Calculated properties

With RPBE//r²SCAN+rVV10, we obtain for the reaction Sc* + 3 F* + 3 CH3OH(g) → Sc vacancy + Sc(OCH3)3(g) + 3 HF(g) at a top Sc atom (originally bonded to 5 F) on ScF3(100) at its fivefold site (1.62 nm² cell) (remark: r2SCAN+rVV10 missed its lab check on which materials etch; the vacancy's form may be peculiar to r2SCAN+rVV10) an energy of the overall reaction per atom removed of 6.36 eV.

Calculations on the reaction Al* + 3 F* + H(Me2amd)(g) → Al vacancy + AlF2(Me2amd)(g) + HF(g) (Me2amd = N,N'-dimethylacetamidinate) at a top Al atom (originally bonded to 5 F) on α-AlF₃(01-12), five-coordinated site (1.92 nm² surface cell) with r²SCAN+rVV10 (remark: this method missed its lab check on which materials etch) yield an energy of the overall reaction per atom removed of 5.28 eV.

With HSE06-D3(BJ)//r²SCAN+rVV10, we obtain for the reaction Hf* + 4 F* + Si(CH3)3(OCH3)(g) → Hf vacancy + HfF3(OCH3)(g) + SiF(CH3)3(g) at a top Hf atom (originally bonded to 6 F) on amorphous-phase HfF₄ (1.39 nm² surface cell) (remark: r2SCAN+rVV10 missed its lab check on which materials etch; one site of one small amorphous model) an energy of the overall reaction per atom removed of 2.53 eV.

Calculations on the reaction Ga* + 3 F* + Hacac(g) → Ga vacancy + GaF2(acac)(g) + HF(g) at a top Ga atom (originally bonded to 5 F) on amorphous-phase GaF₃ (1.39 nm² surface cell) with RPBE//r²SCAN+rVV10 (remark: r2SCAN+rVV10 missed its lab check on which materials etch; one site of one small amorphous model) yield an energy of the overall reaction per atom removed of 0.96 eV.

With HSE06-D3(BJ)//r²SCAN+rVV10, we obtain for the reaction Hf* + 4 Cl* + 2 PMe3(g) → Hf vacancy + HfCl4(PMe3)2(g) at a top Hf atom (originally bonded to 4 O and 3 Cl) on chlorinated m-HfO₂(-111) with 9.2 Cl/nm² (1.31 nm² surface cell) (remark: not checked against measurements; includes the strain of a crowded layer; may include a rearrangement of the surface) an energy of the overall reaction per atom removed of -0.30 eV.

Calculations on the reaction Zr* + 4 F* + 2 PMe3(g) → Zr vacancy + ZrF4(PMe3)2(g) at a top Zr atom (originally bonded to 6 F) on ZrF₄ (β polymorph), (100) surface (1.54 nm² surface cell) with HSE06-D3(BJ)//r²SCAN+rVV10 (remark: not checked against measurements) yield an energy of the overall reaction per atom removed of 1.47 eV.

With ωB97M-V//r²SCAN+rVV10, we obtain for the etch reaction ZnF2(s) + 2 CH4(g) → Zn(CH3)2(g) + 2 HF(g) of periodic bulk crystal of ZnF₂ (P42/mnm) (remark: only r2SCAN+rVV10 has a lab check's verdict) an energy of the overall reaction per atom removed of 4.42 eV.

Calculations on the reaction Al* + 3 F* + SiCl4(g) → Al vacancy + AlF2Cl(g) + SiFCl3(g) at a top Al atom (originally bonded to 3 O and 3 F) on fluorinated alpha-Al₂O₃(0001), 15.3 F/nm² (1.37 nm² surface cell) with HSE06-D3(BJ)//r²SCAN+rVV10 (remark: r2SCAN+rVV10 missed its lab check on which materials etch) yield an energy of the overall reaction per atom removed of 4.32 eV.

Calculations on the reaction Zr* + 4 F* + PMe3(g) → Zr vacancy + ZrF4(PMe3)(g) at a top Zr atom (originally bonded to 6 F) on ZrF₄ (β polymorph), (100) surface (1.54 nm² surface cell) with HSE06-D3(BJ)//r²SCAN+rVV10 (remark: not checked against measurements) yield an energy of the overall reaction per atom removed of 2.19 eV.

With RPBE//r²SCAN+rVV10, we obtain for the reaction Cu* + I* + CO(g) → Cu vacancy + CuI(CO)(g) at a top Cu atom (originally bonded to 3 I) on (110)-oriented CuI surface (1.52 nm² surface cell) (remark: not checked against measurements; includes a rearrangement of the surface; the vacancy's form may be peculiar to r2SCAN+rVV10) an energy of the overall reaction per atom removed of 0.05 eV.

With HSE06-D3(BJ)//r²SCAN+rVV10, we obtain for the reaction Mg* + 2 Cl* + 2 C2H6(g) → Mg vacancy + Mg(C2H5)2(g) + 2 HCl(g) at a top Mg atom (originally bonded to 5 Cl) on MgCl2(10-14) (1.56 nm² cell) (remark: r2SCAN+rVV10 missed its lab check on which materials etch) an energy of the overall reaction per atom removed of 8.35 eV.

Calculations on the reaction Hf* + 4 F* + 3 HNMe2(g) → Hf vacancy + HfF(NMe2)3(g) + 3 HF(g) at a top Hf atom (originally bonded to already come out onto the surface, 6.3 Å from its site, and has 6 F) on fluorinated monoclinic HfO2(-111), with 18.3 F per nm² (in a rebuilt form of the surface, 1.31 nm² cell) with r²SCAN+rVV10 (remark: this method missed its lab check on which materials etch; the surface has many rebuilt forms, and lower ones may exist; the surface is metastable, as it has a lower form) yield an energy of the overall reaction per atom removed of 6.30 eV.